Calculated properties

1. ordered Ga₀.₇₅Al₀.₂₅P (P4̄3m), Ce dopant on an Al site, ordered alloy, under the most favorable growth conditions for the defect, Δμ_Ce = -3.47 eV and Δμ_Al = -1.4 eV relative to the elemental phases: r2SCAN with HSE06 band edges (remark: not converged with the cell's size; not checked against measurements) formation energy (charge -1, Fermi level at VBM) 5.61 eV
2. zinc-blende CdS (F-43m), Au on Cd's site, in the growth that favours it most, with chemical potentials relative to the elements of -0.08 eV for Au and -1.44 eV for Cd: r2SCAN with HSE06 band edges (remark: not checked against measurements) formation energy (charge +2, Fermi level at VBM) 1.12 eV
3. ordered AlSb₀.₇₅As₀.₂₅ (P4̄3m), Sn dopant on an As site, ordered alloy, under the most favorable growth conditions for the defect, Δμ_Sn = 0 eV and Δμ_As = -1.22 eV relative to the elemental phases: r2SCAN+rVV10 with HSE06 band edges (remark: the defect may not keep this charge in a larger cell; not checked against measurements) formation energy (charge +2, Fermi level at VBM) 1.81 eV, formation energy (charge +1, Fermi level at VBM) 1.17 eV
4. galena (PbS) (Fm-3m), Bi on Pb's site, in the growth that favours it most, with chemical potentials relative to the elements of 0 eV for Bi and -0.58 eV for Pb: r2SCAN+rVV10 with HSE06 band edges (remark: not checked against measurements) formation energy (charge +1, Fermi level at VBM) -0.38 eV, defect formation energy E^f for a mid-gap Fermi level 0.02 eV
5. ordered Mg₀.₂₅Zn₀.₇₅Se (P4̄3m), Al interstitial, alloy with ordered site occupancies, growth conditions best suited to forming the defect, μ_Al − μ_Al(elemental) = -0.07 eV: r2SCAN with HSE06 band edges (remark: a lower state may be missing; not checked against measurements) formation energy (charge +2, Fermi level at VBM) -0.43 eV, formation energy (charge -1, Fermi level at VBM) 6.42 eV
6. ordered Ga₀.₁₂₅Al₀.₈₇₅N (Cm), C dopant on an Al site, ordered alloy, 4b site with 4 N nearest neighbors at an average distance of 1.89 Å, under the growth conditions most favorable for the defect, Δμ_C = 0 eV and Δμ_Al = -2.23 eV relative to the elemental phases: r2SCAN with HSE06 band edges (remark: an unsure finite-size correction; not checked against measurements) formation energy (charge -3, Fermi level at VBM) 20.06 eV
7. ordered Sc₀.₁₂₅Al₀.₈₇₅N (Cm), B dopant on a Sc site, ordered alloy, under the most favorable growth conditions for the defect, Δμ_B = -1.72 eV and Δμ_Sc = -3.33 eV relative to the elemental phases: r2SCAN with HSE06 band edges + a polaron self-interaction correction (remark: the host itself is unstable; the chemical potentials are unsure; not checked against measurements) formation energy (charge +1, Fermi level at VBM) -0.56 eV
8. InAl3As4 (P-43m), vanadium (V, which isn't a vacancy) on Al's site, an ordered alloy, in the growth that favours it most, with chemical potentials relative to the elements of -1.33 eV for V and -1.25 eV for Al: r2SCAN with HSE06 band edges (remark: not checked against measurements) formation energy (charge +2, Fermi level at VBM) 1.35 eV, formation energy (charge +1, Fermi level at VBM) 0.98 eV, formation energy (charge 0, Fermi level at VBM) 1.19 eV, formation energy (charge -1, Fermi level at VBM) 2.81 eV, formation energy (charge -2, Fermi level at VBM) 5.43 eV, defect formation energy E^f for a mid-gap Fermi level 1.19 eV
9. ceria (cerium(IV) oxide), P interstitial, under the most favourable growth conditions for the dopant, Δμ_P = -1.75 eV relative to the elemental phase: r2SCAN with HSE06 band edges (remark: a lower state may be missing; not checked against measurements) formation energy (charge +3, Fermi level at VBM) -2.97 eV, formation energy (charge +2, Fermi level at VBM) -0.08 eV, formation energy (charge +1, Fermi level at VBM) 2.42 eV
10. cubic yttrium(III) oxide, Se dopant on an O site, Δμi = 0 for all elements, relative to the elemental phases: HSE06 hybrid DFT (remark: not checked against measurements) formation energy (charge +4, Fermi level at VBM) -1.39 eV
11. magnesium aluminum oxide spinel (Fd3̄m), Hf dopant on a Mg site, Δμi = 0 for all elements, relative to the elemental phases: HSE06 hybrid DFT (remark: a hybrid suits this metal reservoir poorly; not checked against measurements) formation energy (charge -1, Fermi level at VBM) 12.10 eV
12. α-trisilicon tetranitride (P31c), Ti dopant on a Si site, substituting at Wyckoff site 6c with 4 N around it at a mean 1.74 Å, best-case growth environment for doping, Ti at -2.87 eV and Si at -1.6 eV versus their elemental reservoirs: r2SCAN with HSE06 band edges (remark: the defect may not keep this charge in a larger cell; an unsure finite-size correction; not checked against measurements) formation energy (charge -4, Fermi level at VBM) 23.45 eV
13. HfZrO4 (P21), Br on O's site, an ordered alloy, on the 2a site with 2 Zr + 1 Hf + 1 O neighbours at a mean 2.21 Å, in the growth that favours it most, with chemical potentials relative to the elements of -1.94 eV for Br and -5.3 eV for O: r2SCAN with HSE06 band edges + a polaron self-interaction correction (remark: not converged with the cell's size; not checked against measurements) formation energy (charge 0, Fermi level at VBM) 4.50 eV
14. alpha-quartz germanium oxide (P3₁21), Pb dopant on a Ge site, at the chemical-potential limit giving the lowest formation energy, Δμ(Pb) = -1.85 eV, Δμ(Ge) = -3.08 eV (elemental references): r2SCAN with HSE06 band edges + a polaron self-interaction correction (remark: not converged with the cell's size; not checked against measurements) formation energy (charge +1, Fermi level at VBM) 1.24 eV
15. rhombohedral barium titanium oxide, Ru dopant on a Ti site, at the chemical-potential limit giving the lowest formation energy, Δμ(Ru) = -1.97 eV, Δμ(Ti) = -8.74 eV (elemental references): r2SCAN with HSE06 band edges (remark: not checked against measurements) formation energy (charge -2, Fermi level at VBM) 5.26 eV, defect formation energy E^f for a mid-gap Fermi level -0.12 eV
16. ordered Ga₀.₂₅Al₀.₇₅P (P4̄3m), Gd dopant on a Ga site, ordered alloy, under the most favorable growth conditions for the defect, Δμ_Gd = -2.64 eV and Δμ_Ga = 0 eV relative to the elemental phases: r2SCAN with HSE06 band edges (remark: not converged with the cell's size; the guest's 4f shell is frozen; not checked against measurements) formation energy (charge 0, Fermi level at VBM) 2.31 eV, defect formation energy E^f for a mid-gap Fermi level 2.31 eV
17. ordered GeSe₀.₂₅S₀.₇₅ (P1̄), P dopant on a Ge site, ordered alloy, 2i, first shell of 2 S plus 1 Se averaging 2.47 Å, optimal growth conditions for this defect, elemental-referenced chemical potentials -0.09 eV for P and 0 eV for Ge: r2SCAN+rVV10 with HSE06 band edges (remark: not checked against measurements) formation energy (charge +1, Fermi level at VBM) 0.37 eV, formation energy (charge 0, Fermi level at VBM) 1.60 eV, formation energy (charge -1, Fermi level at VBM) 2.37 eV, defect formation energy E^f for a mid-gap Fermi level 1.17 eV
18. orthorhombic Sb2Se3 (Pnma), interstitial Na, in the growth that favours it most, with chemical potentials relative to the elements of -2.04 eV for Na: r2SCAN+rVV10 with HSE06 band edges (remark: a lower state may be missing; not checked against measurements) formation energy (charge +1, Fermi level at VBM) 0.04 eV, defect formation energy E^f for a mid-gap Fermi level 0.75 eV
19. ordered ZnSe₀.₂₅S₀.₇₅ (P4̄3m), W dopant on a Zn site, ordered alloy, under the most favorable growth conditions for the defect, Δμ_W = 0 eV and Δμ_Zn = -0.61 eV relative to the elemental phases: r2SCAN with HSE06 band edges (remark: not checked against measurements) formation energy (charge +2, Fermi level at VBM) 0.41 eV, formation energy (charge +1, Fermi level at VBM) 1.96 eV, formation energy (charge 0, Fermi level at VBM) 4.17 eV, formation energy (charge -1, Fermi level at VBM) 6.88 eV, formation energy (charge -2, Fermi level at VBM) 10.05 eV, defect formation energy E^f for a mid-gap Fermi level 3.45 eV
20. aluminium antimonide (F4̄3m), Pd interstitial, under the most favourable growth conditions for the dopant, Δμ_Pd = -1.36 eV relative to the elemental phase: r2SCAN+rVV10 with HSE06 band edges (remark: a lower state may be missing; not checked against measurements) formation energy (charge 0, Fermi level at VBM) 1.60 eV, formation energy (charge -1, Fermi level at VBM) 3.42 eV, formation energy (charge -2, Fermi level at VBM) 5.22 eV, defect formation energy E^f for a mid-gap Fermi level 1.60 eV
21. α-Ga2O3 (R-3c), interstitial Au, in the growth that favours it most, with chemical potentials relative to the elements of 0 eV for Au: r2SCAN with HSE06 band edges (remark: a lower state may be missing; the guest may have taken a host atom's site; not checked against measurements) formation energy (charge +2, Fermi level at VBM) 2.27 eV
22. Mg3CdTe4 (P-43m), Cl on Te's site, an ordered alloy, in the growth that favours it most, with chemical potentials relative to the elements of -2.83 eV for Cl and -1.03 eV for Te: r2SCAN+rVV10 with HSE06 band edges (remark: not checked against measurements) formation energy (charge +1, Fermi level at VBM) -0.46 eV, formation energy (charge -1, Fermi level at VBM) 4.16 eV
23. ordered AlSb₀.₅As₀.₅ (P4̄m2), Ag interstitial, alloy with ordered site occupancies, growth conditions best suited to forming the defect, μ_Ag − μ_Ag(elemental) = 0 eV: r2SCAN+rVV10 with HSE06 band edges + a hydrogenic model with r2SCAN's band mass (remark: a lower state may be missing; not checked against measurements) formation energy (charge 0, Fermi level at VBM) 1.88 eV
24. rhombohedral bismuth(III) telluride, Ir dopant on a Bi site, at the chemical-potential limit giving the lowest formation energy, Δμ(Ir) = -0.38 eV, Δμ(Bi) = -0.19 eV (elemental references): r2SCAN+rVV10 with HSE06 band edges (remark: the defect may not keep this charge in a larger cell; not checked against measurements) formation energy (charge +1, Fermi level at VBM) 1.38 eV